[r²SCAN] MgVTeO₆ [P3̄1c, no. 163]: dE_g/dP = -7.3 meV/GPa, calculated band-gap deformation potential dE_g/d ln V = 0.87 eV, calculated derivative of the smallest direct gap with respect to ln V = 1.00 eV, log-log slope of magnetic moment versus volume = 0.21, modulus of hydrostatic compression = 119 GPa
[r²SCAN] Er₂Au₅F₂₁ [P1̄, no. 2] (remark: 4f levels left out): energy above the ground-state hull = 0.0 meV per atom, theoretical density = 6.95 g/cc, formation energy E_f calculated with spin–orbit coupling (SOC) = -2.148 eV per atom
[r2SCAN+U] Li₂CrO₂F [P3̄m1, no. 164]: net magnetic moment μ = 0.00 μB/atom
[r²SCAN] TiV5Pd2 [P-4m2]: ω_p = 2.38 eV, root-mean-square Fermi velocity = 1.76 ×10⁵ m/s, ρλ = 16.8 ×10⁻¹⁶ Ω m², smallest principal plasma frequency = 2.20 eV, max. plasma freq. = 2.71 eV, ρλ along the most favorable axis = 13.3 ×10⁻¹⁶ Ω m²